1. reaction CH3OH* → CH3* + OH* on Ru(0001) precovered with 1.9 (EtCp) per nm², in-plane cell area 1.59 nm²: optB88-vdW//rev-vdW-DF2 (remark: not checked against measurements) surface reaction energy ΔE, each adsorbate in its own cell -0.71 eV
2. amorphous In-Ga-Zn oxide (In:Ga:Zn = 3:1:1), O atom (bonded to 1 In and 2 Zn; 3.49 Å from the defect) at an O vacancy (charge 0; the missing O was bonded to 4 In; nearest metals In at 1.9 Å, In at 2.0 Å, In at 2.6 Å, In at 2.6 Å and In at 3.6 Å): LAK on r2SCAN geometries (remark: such values missed their lab check; a learned potential made the glass) oxygen-17 quadrupolar coupling C_Q 2.26 MHz
3. vacuum-separated HfO2 (100) slab containing 6 cation planes and constructed from the antipolar orthorhombic structure (space group Pbca), indexed with a = 10.0 Å, b = 5.2 Å, c = 5.0 Å, coverage of 2 H2O per 26 Å² on each surface: one-shot HSE06 on r2SCAN+rVV10 orbitals and geometries (remark: this method missed its lab check; sensitive to the arrangement of H; the k-mesh can miss a band edge) depth of the bulk valence band maximum below the average of the two surface vacuum levels 8.14 eV
4. tetragonal (P4mm) PbTiO3(001) sandwiched between RuO2-terminated SrRuO3(001) electrodes under short-circuit conditions, 17 cation planes thick, ending in PbO, cubic perovskite SrRuO3 strained to fit the film, abrupt single-domain model, with Ba in place of all the outermost cations at its top interface, polarized away from the top interface, planes counted from the interface that the polarization points away from: r2SCAN+rVV10 (remark: not checked against measurements) DOS(EF) of cation plane 7 1e-06 per eV per cation, DOS(EF) of cation plane 8 2.6e-07 per eV per cation, DOS(EF) of cation plane 9 1.5e-07 per eV per cation, DOS(EF) of cation plane 10 1.9e-06 per eV per cation, DOS(EF) of cation plane 11 9.6e-07 per eV per cation, DOS(EF) of cation plane 12 4.5e-05 per eV per cation
5. polar dissociation of an isolated Ir(PF3)2 molecule to Ir(PF3)⁺ and PF3⁻ by electron impact: PBE0-D3(BJ)//ωB97X-D3(BJ) (remark: not checked against measurements; includes a large, rough spin-orbit shift) thermochemical threshold at 0 K 10.08 eV
6. Hf-substituted perovskite SrTiO3 (1 Hf on Ti sites per 4 formula units), (110) film, 0% epitaxial strain, P1 structure, pseudocubic cell with a ≤ b: DFT-LDA (remark: not checked against measurements; for one orientation of the dopants) unit-cell dimension a 3.890 angstrom, b-axis length 3.909 angstrom, unit cell parameter c 3.903 angstrom, formula-unit volume 59.34 Å3, mean octahedron–anion–octahedron bond angle 165.7 degrees, maximum deviation of the cell angles from 90° 0.2 degrees
7. gas-phase reaction Zr(NMe2)4(NH3) → Zr(NMe2)4 + NH3: a collision-limit estimate on PBE0-D3(BJ) (remark: not checked against measurements) upper limit of log10 k∞ (k∞ in s⁻¹) at 200 °C 12.9
8. H_i in an a-ZrO2 stack between TiN(001) electrodes with 5.2 O/nm² in excess, 2.0 Å from the outermost electrode layer at interface 1, areal density 8.6×10¹³ cm⁻²: LAK (remark: one site in one model) number of electrons transferred from the defect to the electrode (Bader) 0.35, Bader charge of the H atom 0.59 e